Calculated properties

DFT (r2SCAN) run on Si (elemental silicon) (No. 227), Si-site Ga impurity at the 90-degree Shockley partial dislocation, Burgers vector 1/6⟨112⟩, line along ⟨110⟩, glide plane (111), core structure: glide set, with the double-period reconstruction, one defect per 15.4 Å of line (remark: this method missed its lab check) finished: binding energy to the dislocation (positive if they attract, charge -1) = 0.37 eV
HSE06 on r2SCAN geometries run on SiC (carborundum) (No. 186), interstitial nickel at the basal 90° Shockley partial with an silicon core, 4H polytype, Burgers vector 1/3⟨1-100⟩, line along ⟨11-20⟩, glide plane (0001), core structure: glide set, with the double-period reconstruction, one defect per 12.3 Å of line (remark: the same calculation in r2SCAN missed its lab check in Si) finished: binding energy to the dislocation (positive if they attract, charge 0) = 1.45 eV, binding energy to the dislocation (positive if they attract, charge +1) = 2.14 eV